r²SCAN gives CaNaO9Sb3 (P-1, no. 2) a ρ_calc of 4.91 g/cm³, a decomposition energy (negative if stable) of 53 meV atom⁻¹ and a cohesive energy per atom of 4.51 eV/atom. r²SCAN predicts that FeAlB (Cmcm) has a ρ_calc of 5.16 g/cm³, a decomposition energy (negative if stable) of 95 meV atom⁻¹, a cohesive energy per atom of 5.00 eV/atom and a density of states at the Fermi level of 0.23 per eV per atom. r2SCAN+rVV10 gives Sr2TeF2 (I4/mmm) a ρ_calc of 5.04 g/cm³, a decomposition energy (negative if stable) of 4 meV atom⁻¹ and a cohesive energy per atom of 5.01 eV/atom. vdW-DF-cx predicts that Cl6Li2Pd (C2/m, no. 12) has a ρ_calc of 2.64 g/cm³ and a decomposition energy (negative if stable) of 66 meV atom⁻¹. LDA predicts that cuprostibite (Cu2Sb) has a ρ_calc of 9.02 g/cm³ and a density of states at the Fermi level of 0.27 per eV per atom. When it is measured, the density is 8.339 g/cm³. r2SCAN+rVV10 predicts that Au2Cl6Zr (C2/m, no. 12) has a ρ_calc of 4.90 g/cm³ and a cohesive energy per atom of 3.65 eV/atom. r²SCAN predicts that Gd3Sc3IrPd2 (P-62m) has a ρ_calc of 8.15 g/cm³, a decomposition energy (negative if stable) of 20 meV atom⁻¹, a cohesive energy per atom of 5.07 eV/atom and a density of states at the Fermi level of 0.59 per eV per atom. r²SCAN predicts that GePRu2Th (I4mm, no. 107) has a ρ_calc of 10.29 g/cm³, a decomposition energy (negative if stable) of -10 meV atom⁻¹, a cohesive energy per atom of 6.10 eV/atom and a density of states at the Fermi level of 0.36 per eV per atom. r2SCAN+rVV10 gives half-Heusler BiLaPd a ρ_calc of 9.23 g/cm³, a decomposition energy (negative if stable) of -83 meV atom⁻¹ and a cohesive energy per atom of 4.83 eV/atom. r²SCAN predicts that CuGe2Zr (P4/nmm, no. 129) has a ρ_calc of 7.55 g/cm³, a decomposition energy (negative if stable) of -14 meV atom⁻¹, a cohesive energy per atom of 4.84 eV/atom and a density of states at the Fermi level of 0.40 per eV per atom. r2SCAN+rVV10 gives Cd3Cl8Li2 (R-3m, no. 166) a ρ_calc of 3.45 g/cm³ and a cohesive energy per atom of 2.96 eV/atom. r2SCAN+D4 gives Bi3Cl4O4Y (Pmm2, no. 25) a ρ_calc of 6.91 g/cm³ and a decomposition energy (negative if stable) of 2 meV atom⁻¹.